Calculated properties

Q: What does RPBE//rev-vdW-DF2 give for the net reaction Mo(C6H6)2(gas) + 6 HCHO(gas) → Mo(solid) + 6 C2H2(gas) + 6 CO(gas) + 6 H2(gas) (remark: this method missed its lab check, putting depositions too far uphill)?
A: The ΔE_rxn (electronic) is 13.46 eV, the free energy of reaction, ΔG_r, at 200 °C and a partial pressure of 1 bar for each gas is 4.06 eV, the free energy of reaction, ΔG_r, at 300 °C and a partial pressure of 1 bar for each gas is 2.42 eV and the free energy of reaction, ΔG_r, at 400 °C and a partial pressure of 1 bar for each gas is 0.76 eV.

Q: What does HSE06 on r²SCAN+rVV10 geometries give for polar Pca2₁ Hf0.5Zr0.5O2 containing Al on 6.25% of cation sites together with compensating O-site vacancies on 1.56% of O sites (Hf15Zr15Al2O63 SQS (one configuration), (111) film strained biaxially by +1%, collective polarization reversal with role reversal of polar and spacer layers) (remark: not checked against measurements; the band's highest image may be no saddle; may be too low, as this method's own top may lie elsewhere; another path to the same state is lower)?
A: The polarization switching barrier is 33.9 meV per formula unit.

Task: estimate the r²SCAN ΔSCF result for an O–O defect pair (O_F–O_F) in CaF2 (Fm-3m) (charge 0, atom: F with 4 Ca at 2.30 to 2.46 Å, 3.1 Å from the defect) (remark: such values missed their lab check, which had only other elements).
Answer: ΔBE(F 1s) vs. defect-free bulk 0.13 eV, F 1s initial-state CLS vs. defect-free bulk 0.18 eV and core-hole screening component of the fluorine 1s XPS chemical shift vs. the defect-free crystal -0.05 eV

Q: What does r²SCAN give for Al-terminated L12 Al3Sc(100) with one adsorbed C atom per cell (134 Å² surface supercell)?
A: The mean interatomic distance of bonded Al–C pairs linking added atoms and substrate is 2.02 Å and the mean interatomic distance of bonded Sc–C pairs linking added atoms and substrate is 2.46 Å.

Task: estimate the r²SCAN result for O trapped at a vacancy of N in Ta2N (P-31m) (the lowest of the inequivalent N sites, O next to 6 Ta) (remark: rough, from a coarse k-mesh).
Answer: V_rel 0.7 Å^3

Q: What does PBE0-D3(BJ)//ωB97X-D3(BJ) give for the I-loss channel forming SnBr⁻ in DEA to gaseous SnBrI (remark: not checked against measurements)?
A: The 0 K thermochemical limit for the reaction is 1.30 eV.

Task: estimate the LAK on r²SCAN geometries result for an In atom (neighbours O at 2.08, 2.16, 2.17 and 2.20 Å; nearest metal In at 2.93 Å; 2.22 Å from the defect) with the most spin in its sphere at an O vacancy (charge +1; the missing O was bonded to 1 In and 2 Zn; nearest metals Zn at 2.0 Å, In at 2.2 Å, Zn at 2.9 Å, Ga at 3.1 Å and Ga at 3.3 Å) in amorphous InGaZnO4 with a low mass density of 5.24 g cm⁻³ (remark: a learned potential made the glass; it may ionize in a larger cell; this form is never the stable one in HSE06).
Answer: atomic s spin population ρ_s in the PAW sphere 0.116 electrons, on-site p spin magnetisation within the PAW radius 0.043 electrons and spin-up minus spin-down d occupation in the atom's PAW sphere 0.003 electrons

Task: estimate the r²SCAN-D4//ωB97X-D3(BJ) result for the product-side complex on the gas-phase ligand-exchange pathway from TiF4 + AlI3 to TiF3I + AlFI2 (singlet state) (remark: not checked against measurements).
Answer: ΔH(298 K) relative to separated reactants -104.9 kJ/mol

Q: What does r²SCAN give for wurtzite-type GaN with zinc substituted on 8.33% and silicon on 8.33% of the cation sites ((0001)-oriented film at -2% biaxial strain, single Ga40Zn4Si4N48 special quasirandom structure) (remark: not checked against measurements)?
A: The open-circuit LA velocity along c, v_L^D is 8.45 km s⁻¹.

Q: What does scalar-relativistic CCSD(T) give for the Si + Tl system (two neutral atoms in free space) (energies in the center-of-mass system, collision at zero impact parameter, lowest state found) (remark: not checked against measurements)?
A: The r_min at 300 eV is 0.833 Å and the r_min at 1000 eV is 0.587 Å.

Q: What does CCSD(T)//PBE0-D3(BJ) give for the gas-phase reaction AsH2(OiPr) → AsH2(OH) + propene (remark: not checked against measurements)?
A: The ΔH_rxn at 298 K is 67.7 kJ/mol.

Task: estimate the r²SCAN + Landauer transport result for Ni at the Σ5 [001] symmetric tilt grain boundary with (210) boundary plane in fcc Rh (replacing Rh, 1.24 solute atoms per nm²) (remark: this method missed its lab check on pure metals' clean boundaries; what a magnetic solute adds depends strongly on the functional; the functionals differ on the solute's moment; may not be converged).
Answer: spin-up areal resistance 0.721 fΩ m² and spin-down resistance-area product 0.669 fΩ m²